rhombohedral Sc4Pd2Ag (No. 166) by PET-OMat-S (machine-learned potential) -> volume 20.7 Å³ per atom
tetragonal Mg5Au3 (No. 140) by r2SCAN+SOC -> density of states within about 0.4 eV of the Fermi level 0.255 states/eV per atom
monoclinic La3AuO6 (No. 10) by r²SCAN (remark: doubtful: two programs disagree under PBEsol) -> calculated band gap 2.12 eV
CsNaCd2Sb2 (P-3m1), Bi substituting for Sb, 1 in 8 by LDA -> density of states within about 0.4 eV of the Fermi level 0.152 states/eV per atom
Mn3Al9Si (P63/mmc), Mg substituting for Mn, 1 in 6 by r²SCAN (remark: doubtful: the moment doesn't fit the electron count, so bands are partly filled on this k-mesh) -> net spin moment of the cell 8.407 μB, largest spin moment on one atom 2.182 μB
monoclinic TlSbF6 (No. 12), (100)-oriented surface, 11.4-Å-thick slab by HSE -> ionization energy 9.03 eV
tetragonal Ni5Ga2Si (No. 139), (100)-oriented surface, 9.1-Å-thick slab by HISS -> calculated band gap 0.00 eV
trigonal ordered In0.25Ga0.75P0.25As0.75 (No. 156), point defect Se_P, 1 out of 4 by r2SCAN+SOC (remark: doubtful: it includes the strain energy of another functional's geometry) -> substitution energy 0.31 eV
monoclinic ordered ZnSnP0.5As1.5 (No. 5), point defect Si_P, 1 out of 4 by r²SCAN -> lattice constant a 13.08 Å, lattice constant b 5.810 Å, lattice constant c 5.796 Å, mean distance from the doped site to its 4 nearest neighbours 2.479 Å, change in volume per atom 0.315 %
TaNb3Zn12 (P-6m2) by HSE (remark: doubtful: the cell and its end members may not have kept one structure) -> energy of mixing from TaZn3 and NbZn3 in the P-6m2 structure 1.404 meV/atom
Bi2Fe4O9 (Pbam), As substituting for Bi, 1 in 4 by r²SCAN (remark: not the ground state) -> net spin moment of the cell 40 μB, largest spin moment on one atom 4.072 μB
tetragonal Y2RuNi3Ga4 (No. 115), point defect Sn_Ga (site 2 of 3), 1 out of 16 by r²SCAN -> density of states within about 0.4 eV of the Fermi level 0.542 states/eV per atom
AlB2-type ScB2, point defect N_B, 1 out of 16 by vdW-DF3-opt2 -> density of states within about 0.4 eV of the Fermi level 0.282 states/eV per atom
monoclinic ordered SnS1.5Se0.25Te0.25 (No. 8), point defect In_Sn (next to 5 S and 1 Te), 1 out of 8 by r²SCAN -> net spin moment of the cell 1 μB, largest spin moment on one atom 0.410 μB
IrPt2Ni3Al6 (P4mm), neutral Ni vacancy (next to 8 Al), 48-atom cell, from the pure elements by MACE-MPA-0 (machine-learned potential) -> formation energy 1.11 eV
orthorhombic Ti3Nb2VN6 (No. 25), point defect W_Nb (site 1 of 2), 1 out of 8 by r2SCAN+D3(BJ)-ATM -> density of states within about 0.4 eV of the Fermi level 0.428 states/eV per atom, spin polarisation near the Fermi level 7.72 %, net spin moment of the cell 5.789 μB, largest spin moment on one atom 1.595 μB
hexagonal TaNiGa (No. 187), (11-20)-oriented surface, 10.3-Å-thick slab by GGA-PBEsol -> work function 4.79 eV
MnCoPtGa (F-43m), (110) surface, 8.4 Å film by MS1 -> density of states within about 0.2 eV of the Fermi level 0.389 states/eV per atom, spin polarisation near the Fermi level 12.00 %, largest spin moment on one atom 3.964 μB
orthorhombic MoP2 (No. 36), point defect Ag_Mo, 8.33% Ag doping by HISS -> density of states within about 0.4 eV of the Fermi level 0.100 states/eV per atom
orthorhombic Pd4Te (No. 43) by GGA-PBEsol -> density of states within about 0.4 eV of the Fermi level 0.697 states/eV per atom
cubic BaSrPt (No. 216), (110)-oriented surface, 21.0-Å-thick slab by r²SCAN -> surface energy 0.48 J/m²
tetragonal BeZn3Te4 (No. 121), (100)-oriented surface, 11.9-Å-thick slab by HSE -> ionization energy 5.98 eV
orthorhombic TaTi3C4 (No. 65), point defect C_i×, supercell size: 32 atoms by r²SCAN -> density of states within about 0.4 eV of the Fermi level 0.234 states/eV per atom
SrWO4 (C2/c), Sc substituting for Sr, 1 in 4 by HISS -> calculated widest gap near the Fermi level 3.598 eV, calculated gap between filled and empty levels 1.910 eV, net spin moment of the cell 1 μB